Q: What does HSE06 give for a Si dangling bond (backed by three Si) near the interface of HfSiO4 on Si(001) (0.5 Å into the Si from interface 2, the lower (001) face of Si against HfSiO4, total charge 0, reaction: Si-Cl + H2O → Si-OH + HCl) (remark: one path at one site in one model; the climb out of an intermediate well exceeds this barrier; more than one step, with one saddle converged; not checked against measurements)?
A: The back-reaction barrier, E$_{b}$,rev is 0.08 eV.

Task: estimate the HSE06 ΔSCF result for an O atom (bonded to 5 La at 2.37 to 2.90 Å; 6.0 Å from the defect's centre; 5.0 Å into the amorphous La2O3 from the other interface) at an O vacancy (charge 0; 3.5 Å into the amorphous La2O3 from the interface) in a stack of amorphous HfO$_{2}$ capped with amorphous La$_{2}$O$_{3}$ (remark: atoms' shifts narrowly missed their lab check; one small model of the interface; includes a wider rearrangement of the stack; atoms move off their sites; the atoms were relaxed in a higher electronic state).
Answer: XPS binding-energy shift of O 1s from the same atom's defect-free value 0.10 eV

Q: What does HSE06 give for a F–Ga defect pair ($\mathrm{F_{O}}$–$\mathrm{Ga_{Mg}}$) in B1 MgO (charge +1, spin 1/2, about C4v symmetry, nucleus: O with 6 Mg at 2.07 to 2.14 Å, 3.67 Å from the atom with the most spin, mean of 4 alike) (remark: this charge is never the stable one)?
A: The smallest-magnitude principal value of the ¹⁷O hyperfine tensor is -4.27 MHz, the intermediate-magnitude principal value of the ¹⁷O hyperfine tensor is -4.27 MHz, the ¹⁷O A-tensor eigenvalue of largest magnitude is -5.80 MHz and the core-polarization contribution to the ¹⁷O isotropic hyperfine coupling constant is 0.14 MHz.

Q: What does PBE0-D3(BJ)/SMD//B3LYP-D4 with no outer waters give for the displacement of 2 H$_{2}$O from aqueous [Pb(C$_{3}$H$_{2}$O$_{4}$)(H$_{2}$O)$_{3}$] by C$_{3}$H$_{2}$O$_{4}$²⁻ to form [Pb(C$_{3}$H$_{2}$O$_{4}$)$_{2}$(H$_{2}$O)]²⁻ (ligand, in any protonation state: malonate) (remark: the same calculation in ωB97M-V/SMD missed its lab check; the method's mean absolute error on like measurements is 10.0 log units)?
A: The log10 K$_{assoc}$ at T = 25 °C is 7.3.

Q: What does HSE06 on r²SCAN geometries give for an O atom (bonded to 2 Ga and 1 Zn; 2.91 Å from the defect) at an O vacancy (charge 0; the missing O was bonded to 1 Ga and 2 Zn; nearest metals Ga at 1.5 Å, Zn at 1.8 Å, Zn at 2.1 Å, Ga at 2.8 Å and Ga at 3.3 Å) in amorphous Ga-Zn oxide (Ga:Zn = 1:1) (remark: such values missed their lab check; a learned potential made the glass; the sign means little, as η is near 1)?
A: The NQCC C_Q for ¹⁷O is 4.51 MHz.

Task: estimate the PBEsol on HSE06 geometries result for a Ti–Zr defect pair ($\mathrm{Ti_{Al}}$–$\mathrm{Zr_{Al}}$) in wurtzite AlN in P6$_{3}$mc (charge -1, spin 1/2, about Cs symmetry, nucleus: Zr with 5 N at 2.09 to 2.59 Å, part of the defect and with the most spin) (remark: not checked against measurements; the ground state is unsure).
Answer: quadrupolar coupling constant of ⁹¹Zr 36.9 MHz

Q: What does HSE06 ΔSCF on r²SCAN+rVV10 geometries give for a C atom (bonded to H, N and C; one of 2 alike) of intact adsorbed pyridine on wurtzite ZnO(10-10) fluorinated to 11.9 F/nm² (coverage = 0.75/nm2) (remark: not checked against measurements; the surface is metastable, as it has a lower form; a bond of the surface opens)?
A: The C 1s core-level shift relative to the C bonded to H, N and C in gas-phase pyridine is 1.27 eV.

Task: estimate the r²SCAN result for vacancy-assisted Pd migration in TiC in Fm-3m (substituting for C, as a complex with a vacant C site).
Answer: Q$_{Bader}$(Pd), lowest-energy state -1.01 e, μ(Pd) in the lowest-energy state 0 μ_B, ground-state relaxation volume 15.3 Å3, shortest Pd-Ti distance in the lowest-energy state 2.30 Å and shortest Pd-C distance in the lowest-energy state 2.90 Å

Q: What does PBEsol on HSE06 geometries give for a Zr–vacancy defect pair ($\mathrm{Zr_{Y}}$–$\mathrm{Vac_{O}}$) in cubic Y$_{2}$O$_{3}$ in Ia-3 (charge 0, spin 1/2, on the Y site with 6 O at a mean 2.28 Å, about C1 symmetry, nucleus: O with 1 Zr at 2.14 Å and 3 Y at 2.24 to 2.30 Å, 2.14 Å from the atom with the most spin) (remark: the sign means little, as η is near 1)?
A: The e²qQ/h for ¹⁷O is -1.22 MHz.

Task: estimate the RPBE//rev-vdW-DF2 result for the fragmentation of adsorbed SiH$_{3}$CH$_{3}$ into adsorbed SiH$_{2}$CH$_{3}$ and one hydrogen adatom on the Si-terminated (111) face of C54 TiSi$_{2}$ precovered with titanium at an areal density of 17.6 atoms/nm² (cell cross-section 1.36 nm^2) (remark: not checked against measurements; the program warned about an electronic state; an adsorbed state may be short-lived; it may split as it lands).
Answer: reaction energy with each species adsorbed separately -0.71 eV

Q: What does r²SCAN+rVV10 give for the band of the O-H stretch of hydrogen-bonded OH bonded to Hf and Si (one mode per cell) at the reacting site before the step O-HfI3* + NH3 → O-HfI2(NH2)* + HI (earlier: HfI4 binds at O-H and loses I as HI) on alpha-cristobalite SiO$_{2}$ (101) surface carrying 4.9 × 10¹⁴ single silanols/cm² (supercell cross-section 1.6 nm²)?
A: The mean length of the bonds involved in the stretch is 0.980 Å, the Cartesian spring constant between the bonded atoms along the internuclear axis is 41.9 eV/Å² and the length of the H···O hydrogen bond is 2.10 Å.

Q: What does HSE06 give for a vacancy of O in rutile TiO2 in P42/mnm (charge 0, spin 1, about C1 symmetry, nucleus: O with 3 Ti at 1.87 to 2.00 Å, 9.32 Å from the atom with the most spin)?
A: The smallest-magnitude principal value of the ¹⁷O hyperfine tensor is 0.23 MHz, the intermediate-magnitude principal value of the ¹⁷O hyperfine tensor is 4.42 MHz, the ¹⁷O A-tensor eigenvalue of largest magnitude is 6.01 MHz and the core-polarization contribution to the ¹⁷O isotropic hyperfine coupling constant is -0.79 MHz.

Q: What does r²SCAN+rVV10//rev-vdW-DF2 give for the reaction SiH3N(CH3)2* → SiH2N(CH3)2* + H* on Si-terminated IrSi(011) (axes b < a < c) precovered with 3.8 N(CH3)2 per nm² (cell cross-section 1.57 nm^2) (remark: the same calculation in rev-vdW-DF2 missed its lab check on clean surfaces' barriers; the layer rearranges into a higher form than its reference, and a lower one may exist; the clean surface's value is doubtful)?
A: The difference in gas-referenced transition-state energy between the covered and clean surfaces (covered − clean) is 1.26 eV.

Q: What does r²SCAN give for a vanadium-on-Ge substitution in rutile GeO$_{2}$ (ground-state configuration in each charge state) (remark: not checked against measurements)?
A: The relaxation volume ΔV$_{rel}$ of the -1 charge state, Fermi energy at the valence band edge is 4.4 Å3 and the relaxation volume in charge state -1 with the Fermi level at the conduction band minimum is -3.9 Å3.

Task: estimate the r²SCAN result for a Si–F defect pair ($\mathrm{Si_{C}}$–$\mathrm{F_{i}}$) in 4H-SiC (ground-state configuration in each charge state) (remark: not checked against measurements).
Answer: relaxation volume ΔV$_{rel}$ of the +3 charge state, Fermi energy at the valence band edge 17.9 Å3, relaxation volume in charge state +3 with the Fermi level at the conduction band minimum 19.0 Å3, biaxial strain coefficient of the formation energy ((001) plane, tensile strain positive) in charge state +3, Fermi energy at the valence-band maximum -752 meV/%, rate of change of the formation energy with uniaxial-stress tensile strain along [100], q = +3, Fermi energy at the valence band edge, lowest value over orientations -318 meV/% and maximum strain derivative of the defect formation energy over orientations, uniaxial tension along [100], charge state +3, Fermi level at the VBM -266 meV/%

Task: estimate the PBEsol on r²SCAN geometries result for the recoil ejection of AlBr from the surface of (110) surface of aluminum, initially bare, with 6.7 bromine atoms added per square nanometer (AlBr with its shared ligands kicked outward normal to the surface, its Al bonded to 7 surface Al and 1 surface Br atoms, its Br atoms making 1 bonds to surface Al, Al 2.24 Å under the uppermost atom, 0.90 nm², 0 K) (remark: the same calculation in r2SCAN missed its lab check on differences between elements' cohesive energies).
Answer: rigid separation energy of neutral AlBr from the surface (no atoms relaxed) 3.07 eV

Task: estimate the HSE06 result for an ordinary As-As bond with an additional oxygen atom close to the interface between an Al$_{2}$O$_{3}$ overlayer and As-terminated GaAs(001) (1.0 Å below the upper Al$_{2}$O$_{3}$/As-terminated GaAs(001) interface (interface 1), in the GaAs) (remark: one site in one model; the passivant doesn't stay bonded at the defect; the defect moves or rebonds away from this site).
Answer: net spin magnetic moment in charge state 0 0.00 μ_B, shortest bond length of the O atom, to Al, charge state 0 1.701 Å and Q(O) from IAO analysis, charge state 0 -0.89 e

Task: estimate the RPBE//rev-vdW-DF2 result for the dissociation of adsorbed Rh(CH$_{2}$CHCH$_{2}$)(CO)$_{2}$ into adsorbed Rh(CH$_{2}$CHCH)(CO)$_{2}$ and adsorbed H on the Si-terminated (011) surface of MnP-type RhSi (b < a < c setting) precovered with 7.6 I per nm² (cell cross-section 1.58 nm^2) (remark: an adsorbed state may be short-lived; the layer rearranges into a higher form than its reference, and a lower one may exist; only an estimate, as no saddle converged; the reactant is unbound in this method, so this means little).
Answer: forward barrier E$_{a}$,fwd, referenced to the adsorbed reactant 4.78 eV

Task: estimate the HSE06 result for a La–Lu defect pair ($\mathrm{La_{Hf}}$–$\mathrm{Lu_{Hf}}$) in m-HfO$_{2}$ (charge -1, spin 1/2, about C1 symmetry, nucleus: La with 7 O at 2.24 to 2.45 Å, part of the defect, 2.3 Å from the atom with the most spin) (remark: this charge is never the stable one; the isotropic part lacks core polarization).
Answer: smallest-magnitude principal value of the HFC tensor A(¹³⁹La) 120 MHz, ¹³⁹La A-tensor principal component (intermediate in magnitude) 121 MHz and largest-magnitude principal value of the ¹³⁹La hyperfine tensor 276 MHz

Q: What does PBEsol on rescaled r²SCAN geometries give for a free-standing 1.09 nm thick (111) film of Al2Sc in Fd-3m (9 atomic layers, both faces Al-terminated and cut 1.64 Å above the next Sc layer, 300 K, current along [10-1]) (remark: not checked against measurements)?
A: The ballistic conductance normalised to width is 7.55 G₀/nm, the conductance per unit cross-section in the ballistic limit is 0.538 ×10¹⁵ S/m², the specific ballistic conductance (G/A) divided by its bulk value is 0.987 and the σ/σ$_{bulk}$ (same constant τ) is 0.952.

Task: estimate the HSE06 result for a vacancy–vacancy defect pair ($\mathrm{Vac_{O}}$–$\mathrm{Vac_{Si}}$) in zircon-type ZrSiO$_{4}$ (charge -3, spin 1/2, about Cs symmetry, nucleus: Zr with 7 O at 2.00 to 2.36 Å, 3.71 Å from the atom with the most spin) (remark: hardly checked against measurements for such a metal; the orbital term is left out, and may be large; the isotropic part lacks core polarization).
Answer: anisotropic component (A∥ − A$_{iso}$)/2 of the ⁹¹Zr hyperfine tensor -7.72 MHz

Q: What does RPBE//rev-vdW-DF2 give for Al(CH$_{2}$CHCH$_{2}$)(C$_{2}$H$_{5}$)* → Al(CH$_{2}$CHCH$_{2}$)* + C$_{2}$H$_{5}$* on Al-terminated NiAl(100) (remark: the barrier may be far too high, as the path may not begin at the reactant's lowest pose)?
A: The forward barrier E$_{a}$,fwd, referenced to the adsorbed reactant is 1.26 eV.

Task: estimate the r²SCAN+rVV10 result for originally adsorbate-free Si(111) in the (2×2) adatom/rest-atom reconstruction, with 2.6 F nm⁻² added by adsorption (1.53 nm^2 surface supercell) (remark: a rebuilt layer, which a real surface needn't reach; from a provisional projection).
Answer: ICOHP(F-Si), mean for added F bonded to 1 Si -7.94 eV and average covalent bond order ICOBI between F and Si for newly added F bonded to 1 Si 0.65

Task: estimate the r²SCAN result for an O atom (bonded to 3 Ga; 3.52 Å from the defect) at an O vacancy (charge +2; the missing O was bonded to 2 In and 2 Ga; nearest metals Ga at 2.2 Å, In at 2.4 Å, In at 2.5 Å, Ga at 3.0 Å and Ga at 3.3 Å) in amorphous In-Ga-Zn oxide (In:Ga:Zn = 2:3:1) (remark: not checked against measurements; a learned potential made the glass; without the cell's charged background, about 0.2 eV higher per unit of positive charge; with the core hole its sign may differ).
Answer: O 1s binding energy shift without final-state effects, relative to the O average in the defect-free film 0.00 eV and initial-state O 1s core-level binding energy shift relative to the same atom in the defect-free structure -0.12 eV